Relaxed structures from a DFT study of these cases:
- an O vacancy with added F near the interface of amorphous ZrO2 on amorphous SiO2
- an O vacancy near the interface of amorphous ZrO2 on amorphous SiO2

They can include metastable forms and reference structures, such as a clean host or a free molecule. Learned potentials proposed many of the starting structures, and made any amorphous part.

A periodic cell (FO149Si35Zr40, charge +1), relaxed in r2SCAN:
225
Lattice="11 0 0 0 11 0 0 0 24.5741" pbc="T T T"
Zr 7.999 7.344 0.06
Zr 3.236 10.784 0.133
Si 7.891 2.316 0.182
O 6.902 3.632 0.156
O 0.582 8.71 0.43
O 1.143 3.247 0.491
Zr 4.273 7.596 0.827
O 6.964 1.185 0.947
O 9.235 2.751 1.008
Zr 10.577 4.621 1.083
O 1.579 0.248 1.199
O 6.193 8.014 1.244
O 8.699 5.729 1.273
Zr 10.747 10.367 1.325
O 8.933 8.629 1.445
Zr 7.197 10.01 1.518
O 3.964 0.838 1.779
O 3.286 9.178 1.926
O 8.972 0.085 2.048
Zr 2.228 2.112 1.986
O 0.555 5.924 2.286
O 3.421 6.636 2.436
O 4.137 3.313 2.469
Zr 5.619 1.9 2.667
O 0.158 1.487 2.868
Zr 7.808 4.939 2.942
O 7.339 2.946 2.961
O 0.195 9.096 2.969
O 5.774 10.735 2.966
Zr 9.223 1.873 3.102
O 9.757 4.117 3.146
Zr 1.678 7.645 3.219
O 1.586 3.529 3.349
O 7.531 9.159 3.409
O 5.903 5.447 3.513
Zr 9.336 8.282 3.522
Zr 3.704 10.4 3.503
Zr 3.921 5.016 3.653
O 2.538 0.988 3.797
O 8.256 6.575 4.101
Zr 0.321 5.009 4.296
O 8.203 0.581 4.47
O 2.781 8.695 4.537
O 2.19 5.951 4.618
O 10.958 7.143 4.552
O 5.368 1.615 4.657
Zr 1.115 1.993 4.895
Zr 6.663 10.138 4.942
O 9.974 2.334 5.171
O 3.776 3.781 5.339
O 4.641 10.153 5.314
O 7.451 4.327 5.384
O 0.297 0.123 5.506
Zr 6.617 6.204 5.548
O 6.168 8.175 5.492
O 9.262 9.004 5.482
O 4.524 6.196 5.602
O 1.178 3.833 5.825
O 10.03 5.242 5.871
Zr 9.312 0.298 6.125
Zr 4.181 8.236 6.165
Zr 4.396 2.109 6.33
O 2.422 1.337 6.416
Zr 10.05 7.282 6.445
Zr 8.922 3.654 6.465
Zr 2.679 5.039 6.644
O 7.423 10.575 6.826
O 8.096 6.687 7.035
O 8.489 1.811 7.244
O 0.403 8.586 7.222
Zr 1.344 10.671 7.162
O 2.819 9.36 7.392
O 5.962 2.85 7.541
O 0.897 5.943 7.625
O 4.867 0.603 7.742
O 3.302 6.783 7.712
O 3.417 3.623 8.022
O 5.126 8.659 7.987
O 10.468 10.996 7.992
O 5.851 5.679 8.239
Zr 6.891 0.975 8.282
O 0.705 3.187 8.394
O 9.079 4.348 8.394
Zr 1.647 7.718 8.591
O 2.311 0.377 8.945
Zr 7.857 6.014 8.999
Zr 4.117 10.194 8.993
Zr 5.212 3.849 9.199
O 9.82 6.77 9.227
Zr 0.002 4.794 9.261
Zr 4.86 7.194 9.419
Zr 2.045 2.313 9.541
O 6.267 10.406 9.606
O 8.571 1.099 9.784
O 6.936 7.606 9.825
O 3.202 8.421 9.792
O 0.464 9.1 9.943
Zr 10.272 10.884 9.946
O 6.268 2.16 9.983
O 7.021 4.526 10.209
O 1.147 6.427 10.212
O 3.909 2.555 10.437
O 4.01 5.539 10.37
O 0.368 1.402 10.543
Zr 8.107 2.874 10.771
O 1.372 3.95 10.841
O 9.824 3.922 10.895
O 9.131 9.363 10.946
Zr 10.494 7.621 10.97
Zr 7.112 9.289 11.002
O 4.186 10.716 11.219
O 5.13 8.338 11.348
Zr 5.082 1.536 11.744
O 8.811 6.582 11.701
Zr 2.556 5.552 11.81
O 7.039 0.094 12.207
Zr 0.106 2.807 12.172
Si 4.239 9.392 12.209
O 9.225 1.755 12.482
O 6.852 2.527 12.541
O 1.76 1.822 12.602
F 3.376 3.987 12.594
O 0.685 6.806 12.598
O 2.799 9.063 12.833
O 7.251 8.16 13.037
Si 7.777 1.257 13.083
Si 8.37 6.948 13.192
O 4.168 1.307 13.449
O 3.366 6.455 13.449
O 5.199 9.668 13.514
O 0.504 3.913 13.764
Si 2.603 1.397 13.882
O 9.636 7.698 13.88
O 7.787 5.781 14.136
Si 0.185 7.238 14.097
Si 6.237 8.679 14.256
Si 2.23 9.441 14.326
O 1.895 10.998 14.313
O 0.92 8.566 14.596
O 7.75 0.967 14.652
Si 4.263 6.29 14.768
O 5.511 7.364 14.794
O 4.831 4.77 14.898
O 2.533 2.306 15.217
O 9.408 4.057 15.198
Si 10.988 4.455 15.185
O 0.255 6.057 15.178
O 7.224 9.454 15.274
Si 8.134 4.982 15.523
O 3.246 9.186 15.55
Si 7.825 10.865 15.842
O 6.963 4.029 16.073
Si 5.356 3.977 16.218
O 3.503 6.547 16.19
O 4.867 2.445 16.363
O 9.347 10.867 16.389
Si 3.338 1.966 16.589
O 0.596 3.9 16.553
O 8.545 6.054 16.666
O 3.238 0.412 16.939
Si 3.454 9.834 17.017
O 6.947 0.246 17.134
O 0.382 1.311 17.213
O 4.979 9.608 17.418
O 4.744 4.692 17.547
Si 4.195 6.214 17.622
Si 10.024 0.569 17.698
Si 0.949 2.782 17.663
O 2.556 2.735 17.781
O 5.538 7.074 17.863
Si 8.902 5.841 18.234
O 2.553 9.126 18.15
Si 6.225 10.248 18.175
O 9.126 1.722 18.431
O 8.939 4.278 18.583
O 10.264 6.614 18.609
O 7.122 8.971 18.638
O 3.144 6.588 18.786
O 10.252 10.437 18.825
Si 6.558 7.495 19.03
O 0.252 3.146 19.078
O 7.76 6.465 19.157
Si 9.643 3.017 19.278
Si 2.594 8.023 19.34
O 5.836 0.093 19.491
O 1.123 7.858 19.901
Si 10.643 7.277 20.036
Si 9.707 10.137 20.325
O 5.868 7.413 20.478
O 9.709 8.532 20.483
O 3.534 8.508 20.587
O 8.222 10.707 20.594
Si 6.769 0.373 20.779
O 9.317 2.888 20.855
O 6.884 1.964 20.99
O 10.519 6.13 21.187
Si 4.591 7.601 21.43
O 10.677 10.903 21.37
Si 8.019 2.775 21.809
O 3.848 6.224 21.836
O 6.042 10.735 22.074
O 7.5 4.245 22.222
O 0.845 1.872 22.727
O 0.973 7.51 22.735
Si 0.26 0.346 22.799
Si 10.643 6.532 22.76
O 5.224 8.332 22.756
O 2.417 4.112 22.866
O 4.99 4.171 23.011
Si 3.687 5.134 23.042
O 1.558 10.294 23.067
O 8.285 1.974 23.209
O 9.339 7.343 23.225
Si 6.03 9.66 23.254
Si 6.486 4.574 23.451
Si 1.848 2.793 23.618
Si 1.45 8.709 23.674
O 10.793 5.31 23.815
O 6.596 6.102 23.888
O 7.459 9.346 23.942
O 10.305 0.094 24.051
O 3.029 8.687 24.052
O 3.013 1.801 24.186
O 3.655 5.963 24.421
O 5.214 10.225 24.552

A periodic cell (FO149Si35Zr40, charge +1), relaxed in r2SCAN:
225
Lattice="11 0 0 0 11 0 0 0 24.5741" pbc="T T T"
O 6.984 3.648 0.096
Zr 7.993 7.349 0.08
Si 7.959 2.337 0.167
Zr 3.212 10.762 0.231
O 1.13 3.282 0.543
O 0.648 8.679 0.478
O 7.003 1.222 0.934
Zr 4.275 7.594 0.859
O 9.274 2.766 1.048
Zr 10.546 4.664 1.146
O 6.192 8.021 1.224
O 1.521 0.272 1.298
Zr 10.717 10.323 1.298
O 8.651 5.802 1.411
O 8.964 8.681 1.438
Zr 7.214 10.055 1.509
O 3.921 0.861 1.871
O 3.319 9.249 1.943
O 8.994 0.122 2.066
Zr 2.189 2.147 2.06
O 0.522 5.974 2.33
O 4.14 3.347 2.435
O 3.379 6.684 2.45
Zr 5.639 1.943 2.641
O 0.178 1.603 3.003
O 7.348 3.005 2.983
O 0.173 9.132 3.001
O 5.796 10.774 2.964
Zr 9.219 1.918 3.143
Zr 7.782 5.017 3.125
O 9.756 4.154 3.221
Zr 1.657 7.697 3.258
O 1.618 3.622 3.385
O 7.5 9.135 3.375
Zr 9.313 8.299 3.515
Zr 3.89 5.021 3.616
O 5.862 5.481 3.586
Zr 3.713 10.467 3.556
O 2.584 1.079 3.992
O 8.281 6.631 4.294
Zr 0.286 5.072 4.358
O 8.197 0.61 4.478
O 5.385 1.677 4.616
O 2.164 6.019 4.623
O 10.922 7.188 4.581
O 2.774 8.774 4.561
Zr 6.698 10.127 4.94
Zr 1.074 2.071 4.979
O 9.923 2.394 5.271
O 3.789 3.829 5.301
O 4.675 10.23 5.352
O 7.464 4.4 5.451
O 9.177 9.083 5.467
O 0.258 0.196 5.572
O 6.158 8.19 5.565
O 4.456 6.28 5.664
O 1.184 3.909 5.846
Zr 6.54 6.219 5.803
O 10.045 5.302 6.031
Zr 9.241 0.398 6.199
Zr 4.161 8.341 6.242
Zr 4.391 2.136 6.268
Zr 9.896 7.368 6.429
Zr 8.902 3.7 6.582
Zr 2.729 5.197 6.579
O 2.293 1.509 6.707
O 7.346 10.641 6.834
O 8.057 6.767 7.178
O 0.354 8.511 7.246
Zr 1.206 10.62 7.228
O 8.389 1.873 7.316
O 2.75 9.412 7.441
O 5.869 2.863 7.486
O 3.3 6.875 7.745
O 4.668 0.673 7.814
O 1.047 5.804 7.753
O 3.408 3.737 7.894
O 10.345 10.909 8.016
O 5.05 8.758 8.064
O 5.869 5.729 8.178
Zr 6.735 0.991 8.339
O 0.351 3.001 8.33
O 8.94 4.287 8.579
Zr 1.583 7.655 8.657
Zr 2.154 2.372 8.838
O 2.057 0.358 9.059
Zr 3.994 10.246 9.115
Zr 5.223 3.921 9.223
Zr 10.983 4.739 9.24
Zr 7.845 6.12 9.202
O 9.881 6.702 9.217
Zr 4.766 7.224 9.473
O 6.072 10.497 9.669
O 8.473 0.978 9.758
O 3.099 8.429 9.833
O 6.291 2.29 9.949
O 6.777 7.644 9.883
O 0.417 9.004 9.984
Zr 10.125 10.753 10.01
O 3.819 2.492 10.112
O 6.942 4.621 10.287
O 3.977 5.519 10.337
O 1.121 6.314 10.291
Zr 8.173 2.924 10.521
O 1.504 3.724 10.58
O 9.032 9.203 10.824
O 9.955 3.943 10.975
Zr 10.471 7.577 11.037
Zr 7.002 9.406 11.053
O 10.944 1.077 11.169
O 4.999 8.502 11.404
O 3.982 10.857 11.409
O 8.672 6.499 11.526
Zr 2.402 5.49 11.876
Zr 4.06 1.88 11.977
Zr 0.276 2.821 12.009
O 7.32 10.89 12.314
O 8.164 2.378 12.413
F 3.67 3.874 12.432
Si 4.155 9.521 12.355
O 0.869 6.98 12.556
O 2.177 1.673 12.701
Si 8.316 6.925 13.038
O 7.209 8.144 12.981
O 2.732 9.196 13.041
Si 7.207 1.271 13.136
O 5.67 1.807 13.073
O 1.054 4.387 13.232
O 3.431 6.374 13.362
O 9.71 7.663 13.512
O 5.199 9.761 13.606
Si 0.206 7.167 14.038
O 0.237 2.347 14.147
O 7.8 5.83 14.076
Si 1.567 1.416 14.207
Si 6.268 8.719 14.245
O 1.17 10.875 14.359
Si 1.993 9.492 14.464
O 7.667 1.014 14.668
O 9.519 4.011 14.665
Si 0.161 4.216 14.722
Si 4.322 6.272 14.698
O 4.928 4.765 14.819
O 5.503 7.409 14.757
O 0.905 8.374 14.809
O 0.174 5.884 14.95
O 2.729 1.863 15.205
O 7.308 9.446 15.244
Si 8.313 4.872 15.303
O 3.082 9.575 15.632
Si 7.874 10.893 15.799
O 7.112 3.943 15.875
Si 5.51 3.968 16.116
O 3.532 6.52 16.107
O 0.673 3.831 16.219
O 4.947 2.46 16.321
O 9.416 10.901 16.317
O 8.793 5.825 16.523
Si 3.457 1.938 16.659
O 7.05 0.228 17.143
O 0.478 1.333 17.139
Si 3.475 9.936 17.15
O 5.035 9.658 17.331
O 3.347 0.518 17.389
O 4.953 4.743 17.439
Si 0.987 2.869 17.47
Si 4.227 6.193 17.546
Si 10.117 0.574 17.626
O 2.599 2.918 17.616
O 5.449 7.184 17.87
Si 8.952 5.756 18.13
O 2.619 9.06 18.187
Si 6.271 10.256 18.154
O 9.226 1.711 18.383
O 8.866 4.234 18.623
O 10.291 6.517 18.613
O 3.132 6.464 18.704
O 7.122 8.97 18.659
O 10.366 10.45 18.765
O 0.278 3.287 18.866
O 7.747 6.454 18.895
Si 6.558 7.486 18.989
Si 9.709 3.018 19.221
Si 2.644 7.9 19.32
O 5.896 0.109 19.473
O 1.182 7.732 19.905
Si 10.673 7.217 20.02
Si 9.806 10.134 20.26
O 9.786 8.525 20.402
O 5.97 7.298 20.483
O 3.624 8.393 20.529
O 8.319 10.704 20.526
Si 6.866 0.367 20.74
O 9.464 2.848 20.819
O 7.016 1.953 20.963
O 10.491 6.131 21.225
O 10.77 10.874 21.342
Si 4.682 7.542 21.42
Si 8.156 2.761 21.776
O 3.907 6.197 21.875
O 6.149 10.741 22.044
O 7.603 4.23 22.158
O 5.269 8.355 22.716
Si 0.299 0.326 22.793
O 0.874 1.861 22.777
Si 10.621 6.562 22.788
O 0.982 7.504 22.754
O 2.473 4.093 22.937
O 5.072 4.144 22.971
Si 3.765 5.098 23.073
O 1.597 10.282 23.118
O 8.407 1.994 23.205
Si 6.043 9.692 23.239
O 9.354 7.428 23.253
Si 6.577 4.564 23.376
Si 1.857 2.792 23.69
Si 1.485 8.684 23.698
O 6.695 6.099 23.788
O 10.731 5.352 23.872
O 10.314 0.039 24.017
O 7.451 9.372 23.98
O 3.063 8.653 24.076
O 2.993 1.796 24.299
O 3.78 5.919 24.461
O 5.195 10.296 24.501

A periodic cell (FO149Si35Zr40, charge +1), relaxed in HSE06:
225
Lattice="11 0 0 0 11 0 0 0 24.5741" pbc="T T T"
O 6.978 3.641 0.108
Zr 7.99 7.36 0.098
Si 7.959 2.338 0.187
Zr 3.221 10.751 0.27
O 0.654 8.681 0.478
O 1.121 3.279 0.568
Zr 4.276 7.592 0.896
O 7.011 1.218 0.954
O 9.268 2.777 1.07
Zr 10.549 4.669 1.153
O 6.184 8.036 1.235
O 1.521 0.254 1.335
Zr 10.729 10.3 1.3
O 8.661 5.793 1.41
O 8.956 8.68 1.457
Zr 7.235 10.062 1.532
O 3.924 0.861 1.902
O 3.369 9.27 1.946
O 9.018 0.124 2.062
Zr 2.185 2.129 2.081
O 0.529 5.947 2.351
O 4.147 3.344 2.466
O 3.371 6.688 2.475
Zr 5.635 1.937 2.664
O 0.177 1.609 3.031
O 7.348 2.985 2.994
O 0.171 9.092 3
O 5.815 10.787 2.975
Zr 9.231 1.908 3.148
Zr 7.792 4.983 3.096
O 9.754 4.151 3.226
Zr 1.65 7.673 3.303
O 1.62 3.601 3.403
O 7.528 9.165 3.392
Zr 9.318 8.289 3.535
Zr 3.903 5.018 3.624
O 5.873 5.475 3.567
Zr 3.719 10.471 3.568
O 2.567 1.062 3.996
O 8.249 6.625 4.242
Zr 0.297 5.049 4.359
O 8.231 0.602 4.489
O 5.36 1.674 4.63
O 2.169 6.009 4.637
O 10.92 7.161 4.588
O 2.784 8.769 4.55
Zr 6.708 10.142 4.944
Zr 1.078 2.068 4.99
O 9.927 2.405 5.283
O 3.805 3.851 5.31
O 4.689 10.21 5.334
O 7.467 4.407 5.423
O 9.199 9.024 5.48
O 0.259 0.216 5.604
O 4.488 6.294 5.649
O 6.174 8.213 5.561
Zr 6.569 6.249 5.693
O 1.201 3.908 5.846
O 10.05 5.292 6.014
Zr 9.248 0.434 6.221
Zr 4.179 8.341 6.239
Zr 4.394 2.161 6.286
Zr 9.914 7.347 6.448
Zr 8.885 3.719 6.564
Zr 2.735 5.199 6.576
O 2.308 1.517 6.708
O 7.372 10.66 6.822
O 8.051 6.719 7.143
Zr 1.213 10.62 7.239
O 8.383 1.895 7.311
O 0.37 8.499 7.253
O 2.766 9.427 7.413
O 5.867 2.872 7.491
O 3.293 6.882 7.716
O 4.689 0.672 7.797
O 1.052 5.802 7.753
O 3.419 3.738 7.89
O 10.355 10.908 8.022
O 5.049 8.743 8.057
O 5.843 5.724 8.245
Zr 6.735 0.996 8.336
O 0.382 3.008 8.339
O 8.955 4.297 8.551
Zr 1.591 7.646 8.656
Zr 2.171 2.378 8.828
O 2.084 0.364 9.035
Zr 4.004 10.235 9.084
Zr 5.232 3.92 9.224
Zr 10.978 4.734 9.231
Zr 7.828 6.101 9.173
O 9.859 6.693 9.205
Zr 4.77 7.215 9.468
O 6.073 10.489 9.645
O 8.472 0.97 9.743
O 3.104 8.431 9.8
O 6.303 2.287 9.923
O 6.777 7.625 9.882
O 0.404 8.994 9.972
Zr 10.113 10.743 10.005
O 3.827 2.498 10.108
O 6.966 4.598 10.27
O 3.958 5.538 10.346
O 1.099 6.31 10.275
Zr 8.173 2.903 10.523
O 1.51 3.727 10.576
O 9.022 9.197 10.8
O 9.961 3.893 10.944
Zr 10.458 7.573 11.014
Zr 6.997 9.394 11.027
O 10.934 1.064 11.151
O 4.998 8.515 11.383
O 3.975 10.858 11.393
O 8.687 6.489 11.534
Zr 2.39 5.484 11.858
Zr 4.043 1.872 11.965
Zr 0.297 2.803 11.983
Si 4.158 9.529 12.341
O 7.303 10.871 12.285
O 8.125 2.358 12.397
F 3.647 3.862 12.417
O 0.86 6.98 12.527
O 2.171 1.663 12.693
O 5.645 1.776 13.048
Si 8.33 6.936 13.036
O 7.212 8.144 12.962
O 2.747 9.203 13.047
Si 7.181 1.242 13.117
O 1.021 4.385 13.203
O 3.41 6.35 13.346
O 9.718 7.693 13.486
O 5.202 9.759 13.59
Si 0.205 7.174 14.009
O 0.223 2.34 14.108
O 7.826 5.861 14.098
Si 1.549 1.412 14.196
Si 6.264 8.709 14.221
O 1.167 10.869 14.35
Si 1.998 9.493 14.464
O 7.643 0.98 14.646
O 9.501 4.002 14.664
Si 0.139 4.222 14.69
Si 4.311 6.265 14.673
O 5.489 7.4 14.71
O 4.918 4.763 14.805
O 0.919 8.364 14.791
O 0.142 5.888 14.912
O 2.702 1.864 15.199
O 7.29 9.425 15.239
Si 8.312 4.875 15.312
O 3.065 9.585 15.651
Si 7.842 10.877 15.793
O 7.095 3.959 15.868
Si 5.494 3.974 16.106
O 3.535 6.526 16.084
O 0.668 3.837 16.179
O 4.917 2.473 16.309
O 9.374 10.901 16.34
O 8.803 5.799 16.547
Si 3.428 1.952 16.651
O 6.994 0.214 17.118
O 0.435 1.356 17.118
Si 3.432 9.954 17.173
O 3.317 0.538 17.387
Si 0.956 2.885 17.442
O 4.934 4.747 17.425
O 4.978 9.662 17.409
Si 4.233 6.206 17.52
Si 10.09 0.59 17.63
O 2.565 2.929 17.602
O 5.474 7.176 17.828
Si 8.945 5.755 18.152
O 2.562 9.087 18.205
Si 6.242 10.27 18.173
O 9.203 1.724 18.39
O 10.289 6.5 18.641
O 8.826 4.243 18.67
O 3.146 6.498 18.677
O 7.088 8.986 18.681
O 0.245 3.311 18.833
O 10.38 10.485 18.775
O 7.756 6.491 18.897
Si 6.543 7.491 18.978
Si 9.691 3.027 19.229
Si 2.635 7.91 19.317
O 5.922 0.15 19.483
O 1.19 7.691 19.919
Si 10.674 7.213 20.038
Si 9.833 10.15 20.269
O 9.814 8.543 20.398
O 5.933 7.269 20.455
O 3.614 8.396 20.526
O 8.349 10.719 20.532
Si 6.896 0.379 20.748
O 9.478 2.848 20.831
O 7.039 1.961 20.99
O 10.477 6.149 21.256
Si 4.671 7.544 21.414
O 10.801 10.873 21.359
Si 8.178 2.767 21.799
O 3.896 6.211 21.9
O 6.19 10.739 22.043
O 7.627 4.233 22.183
O 5.28 8.368 22.689
Si 0.336 0.323 22.807
O 0.912 1.855 22.795
Si 10.624 6.578 22.815
O 0.984 7.516 22.766
O 2.5 4.09 22.985
O 5.092 4.165 22.968
Si 3.783 5.108 23.095
O 1.632 10.281 23.138
O 8.425 2.004 23.229
Si 6.043 9.698 23.237
O 9.357 7.433 23.292
Si 6.593 4.567 23.39
Si 1.87 2.792 23.728
Si 1.504 8.685 23.71
O 6.721 6.096 23.812
O 10.747 5.371 23.898
O 10.353 0.033 24.029
O 7.435 9.371 24.008
O 3.072 8.641 24.112
O 2.983 1.797 24.371
O 3.818 5.926 24.483
O 5.176 10.327 24.464

A periodic cell (FO149Si35Zr40, charge +1), relaxed in HSE06:
225
Lattice="11 0 0 0 11 0 0 0 24.5741" pbc="T T T"
O 6.866 3.646 0.134
Zr 7.977 7.358 0.078
Si 7.864 2.345 0.189
Zr 3.249 10.81 0.155
O 1.128 3.263 0.508
O 0.599 8.794 0.474
Zr 4.261 7.639 0.84
O 6.953 1.214 0.966
O 9.204 2.785 1.019
Zr 10.567 4.635 1.097
O 1.608 0.295 1.21
O 6.175 8.046 1.234
O 8.687 5.758 1.321
O 8.901 8.646 1.445
Zr 10.775 10.455 1.374
Zr 7.19 10.037 1.515
O 3.984 0.877 1.794
O 3.334 9.255 1.91
O 8.954 0.101 2.048
Zr 2.246 2.14 1.985
O 0.562 5.913 2.282
O 3.406 6.696 2.433
O 4.131 3.36 2.452
Zr 5.61 1.941 2.688
O 0.111 1.427 2.858
O 7.331 2.981 2.976
Zr 7.835 4.957 2.988
O 0.177 9.12 2.971
O 5.795 10.779 2.976
Zr 9.204 1.879 3.097
O 9.76 4.123 3.158
Zr 1.658 7.665 3.232
O 1.51 3.489 3.337
O 7.52 9.18 3.399
O 5.939 5.49 3.513
Zr 9.321 8.307 3.474
Zr 3.726 10.443 3.499
Zr 3.97 5.067 3.624
O 2.517 1 3.776
O 8.271 6.614 4.142
Zr 0.343 5.005 4.283
O 8.207 0.604 4.48
O 10.951 7.157 4.494
O 2.798 8.716 4.504
O 2.193 5.963 4.581
O 5.32 1.653 4.652
Zr 1.121 1.992 4.89
Zr 6.683 10.155 4.935
O 9.975 2.347 5.168
O 3.766 3.791 5.211
O 4.672 10.152 5.284
O 7.487 4.377 5.398
O 9.253 9.025 5.444
O 0.29 0.157 5.539
O 6.195 8.201 5.522
O 4.549 6.226 5.558
Zr 6.639 6.245 5.559
O 1.192 3.826 5.818
O 10.076 5.28 5.862
Zr 9.311 0.361 6.139
Zr 4.195 8.269 6.144
Zr 4.377 2.181 6.346
O 2.443 1.322 6.402
Zr 8.963 3.68 6.449
Zr 10.002 7.336 6.352
Zr 2.73 5.075 6.57
O 7.434 10.631 6.821
O 8.125 6.706 7.06
O 0.412 8.48 7.212
Zr 1.368 10.678 7.158
O 8.532 1.846 7.277
O 2.833 9.379 7.354
O 6.043 2.807 7.536
O 3.337 6.835 7.632
O 1.046 5.791 7.737
O 4.855 0.623 7.752
O 3.646 3.748 7.766
O 5.149 8.688 7.98
O 10.472 10.935 7.997
O 5.905 5.699 8.233
Zr 6.889 0.977 8.3
O 9.215 4.375 8.338
O 0.825 3.028 8.575
Zr 1.689 7.669 8.578
O 2.261 0.296 8.979
Zr 7.909 5.988 9.011
Zr 4.156 10.21 9
Zr 5.244 3.849 9.094
Zr 0.075 4.728 9.26
O 9.886 6.662 9.295
Zr 4.91 7.227 9.376
O 6.304 10.405 9.596
O 3.22 8.421 9.729
O 8.544 1.069 9.816
Zr 1.896 2.066 9.847
O 6.947 7.529 9.874
O 0.493 9.035 9.948
Zr 10.239 10.735 9.927
O 6.159 2.151 10.055
O 7.108 4.438 10.122
O 3.784 2.616 10.178
O 1.234 6.394 10.235
O 4.013 5.576 10.311
O 0.247 1.196 10.8
Zr 8.043 2.758 10.837
O 9.145 9.201 10.79
O 9.831 3.762 10.887
O 1.349 3.951 10.992
Zr 10.523 7.549 10.974
Zr 7.129 9.301 11.01
O 4.192 10.915 11.208
O 5.122 8.516 11.261
Zr 2.578 5.487 11.687
O 8.87 6.482 11.744
Zr 4.764 1.938 11.833
Si 4.293 9.581 12.182
Zr 0.013 2.782 12.252
O 7.539 10.803 12.325
F 4.002 3.817 12.351
O 1.94 1.962 12.486
O 6.732 2.264 12.539
O 9.153 1.89 12.636
O 0.699 6.742 12.586
O 2.894 9.132 12.836
O 7.258 8.081 13.003
Si 7.784 1.136 13.158
Si 8.393 6.901 13.204
O 3.333 6.261 13.379
O 5.321 9.755 13.445
O 4.128 1.175 13.534
Si 2.558 1.372 13.855
O 0.482 3.779 13.865
O 9.659 7.662 13.882
Si 0.207 7.19 14.075
O 1.722 0.012 14.177
O 7.781 5.777 14.185
Si 6.26 8.676 14.192
Si 2.207 9.484 14.278
O 0.964 8.518 14.536
O 7.686 0.944 14.736
Si 4.247 6.261 14.702
O 5.419 7.401 14.659
O 4.863 4.771 14.885
O 2.477 2.262 15.202
O 9.384 4.054 15.245
Si 10.963 4.425 15.239
O 0.273 6.013 15.158
O 7.229 9.389 15.272
O 3.208 9.308 15.521
Si 8.123 4.989 15.574
Si 7.793 10.802 15.88
O 6.944 4.055 16.139
O 3.495 6.562 16.117
Si 5.337 3.986 16.226
O 4.829 2.461 16.331
O 9.311 10.833 16.44
Si 3.308 1.978 16.574
O 0.559 3.915 16.623
O 8.56 6.059 16.702
O 3.223 0.442 16.973
Si 3.396 9.864 17.025
O 6.893 0.164 17.155
O 0.35 1.314 17.214
O 4.66 4.694 17.52
O 4.891 9.579 17.492
Si 4.159 6.23 17.565
Si 10.001 0.569 17.722
Si 0.928 2.769 17.693
O 2.534 2.744 17.768
O 5.533 7.034 17.814
O 2.45 9.148 18.113
Si 6.161 10.208 18.219
Si 8.901 5.843 18.271
O 9.107 1.73 18.441
O 8.966 4.283 18.613
O 3.104 6.633 18.709
O 10.242 6.638 18.658
O 7.044 8.934 18.692
O 10.265 10.467 18.866
Si 6.507 7.439 19.028
O 0.251 3.103 19.12
O 7.73 6.44 19.168
Si 9.64 3.008 19.304
Si 2.558 8.05 19.303
O 5.814 0.097 19.514
O 1.119 7.858 19.925
Si 10.636 7.3 20.078
Si 9.708 10.165 20.359
O 5.79 7.302 20.452
O 3.533 8.534 20.521
O 9.716 8.562 20.517
O 8.215 10.724 20.587
Si 6.765 0.392 20.782
O 9.311 2.885 20.876
O 6.881 1.981 20.984
O 10.516 6.163 21.233
Si 4.544 7.614 21.405
O 10.657 10.928 21.418
Si 8.007 2.786 21.819
O 3.756 6.282 21.855
O 6.058 10.772 22.087
O 7.492 4.257 22.215
O 0.865 1.899 22.736
O 5.211 8.374 22.693
Si 0.271 0.381 22.83
Si 10.629 6.57 22.803
O 0.946 7.559 22.787
O 2.411 4.145 22.906
O 4.981 4.234 22.967
Si 3.671 5.18 23.054
O 1.569 10.331 23.086
O 8.264 1.992 23.221
Si 6.022 9.675 23.241
O 9.321 7.367 23.26
Si 6.475 4.599 23.434
Si 1.851 2.819 23.644
Si 1.444 8.758 23.71
O 10.779 5.347 23.853
O 6.612 6.119 23.879
O 7.438 9.346 23.945
O 10.335 0.148 24.095
O 3.027 8.718 24.069
O 3.014 1.838 24.225
O 3.686 5.999 24.435
O 5.21 10.251 24.533
